Computed values

Q: What does r2SCAN give for tetragonal KGaGeO₄ (I4̄) (I4̄ atomic arrangement with 33% mixed pairs)?
A: The energy relative to the I-4 order with 100% unlike pairs is 69.06 meV/atom.